DFT results

compound  symmetry  theory  result
Rb<sub>2</sub>KMoF<sub>6</sub>  Fm-3m  r²SCAN+U  magnetisation 0.19 T
CrCo2  Cmcm  r²SCAN  magnetisation 1.06 T; spin polarisation at Fermi level -17 %
VPd<sub>5</sub>As  P4/mmm  r²SCAN  magnetisation 0.23 T; spin polarisation at Fermi level 58 %
K<sub>2</sub>NaTiF<sub>6</sub>  Immm  r²SCAN+U  magnetisation 0.080 T